Simulation summary

With GW (G0W0 from PBE), we obtain for ilmenite cadmium metastannate [R-3, rhombohedral] (-1.5% axial strain in the [11-20] direction) a calculated band gap of 2.34 eV. In the lab, unstrained CdSnO3 (ilmenite, R-3) shows a band gap of 3.07 eV.

Calculations on AgSrSCl [P4/nmm, tetragonal] (-1.2% axial strain in the [001] direction) with PBE0 yield a calculated band gap of 2.88 eV.

Calculations on GaAlN2 [P4/mmm] (+1.5% uniaxial strain along [100]) with r2SCAN (remark: without LO-TO splitting) yield a highest zone-center phonon frequency of 685 cm-1.

With LDA, we obtain for Hg3AuPt2 [P4/mmm, tetragonal] (pressurized to 3 GPa) a density of states within about 0.2 eV of the Fermi level of 0.312 states/eV per atom.